zincblende Zn0.67Mg0.33O with 8.33% Ca cation substitution, stress-free, one quasi-random Zn28Mg16Ca4O48 cell by r²SCAN+rVV10 → ECN of Zn 4.0, d_mean(Zn), bond length 1.976 Å, ECN of Mg 4.0, d_mean(Mg), bond length 1.964 Å, ECN of Ca 4.0, d_mean(Ca), bond length 2.192 Å